DFT results

compound  symmetry  system  functional  result
TiCoAg2  P4mm, No. 99  cell parameters taken from TiCoCu2  PW91  density of states within about 0.2 eV of the Fermi level 0.503 states/eV per atom; mean Fermi velocity 3.441 10⁵ m/s
HfRuNiSi2  I-4m2, No. 119  -  PET-OMat-S (machine-learned potential)  formation energy -0.72 eV/atom